DFT results

[ωB97M-V//ωB97X-D3(BJ)] gas-phase dissociation TeCl(OEt)⁻ → TeCl⁻ + OEt (remark: not checked against measurements; a structure keeps a stray imaginary mode): dissociation energy at 0 K = 1.79 eV
[ωB97M-V//ωB97X-D3(BJ)] gas-phase unimolecular decomposition of the AlHI₂ cation to AlI₂ + H⁺ (remark: not checked against measurements): dissociation energy at 0 K = 7.51 eV
[ωB97M-V//ωB97X-D3(BJ)] gas-phase dissociation SiEt(NMe2)3⁺ → Si(NMe2)3⁺ + C2H5 (remark: not checked against measurements): dissociation energy at 0 K = 1.37 eV
[ωB97M-V//ωB97X-D3(BJ)] reaction NiBr⁺(g) → Ni(g) + Br⁺(g) (remark: not checked against measurements; includes a large, rough spin-orbit shift; a ground state's spin is unsure): dissociation energy at 0 K = 6.15 eV